Ti2RhAuAl2 (P-6m2) / r2SCAN / magnitude of the spin contribution to the titanium magnetic moment in the presence of SOC 0.47 Bohr magnetons